Simulation summary

The (010) facet of alpha-PbO2-type magnesium fluoride (5.6 Å film) was studied in GGA-PBEsol, where its surface energy equals 0.75 J m-2. Within HSE, the (11-20) facet of RuNi (space group P3m1, No. 156) (6.6 Å film) (remark: doubtful: it includes the strain energy of another functional's geometry) is found to have a surface energy of 2.92 J m-2. The (0001) facet of A-gadolinium oxide (17.5 Å film) was studied in r²SCAN (remark: doubtful: it includes the strain energy of another functional's geometry), where its surface energy equals 0.87 J m-2. The (10-10) facet of Sc2Co3Ga (space group P63/mmc, No. 194) (4.3 Å film) was studied in GGA-PBEsol, where its surface energy equals 2.07 J m-2.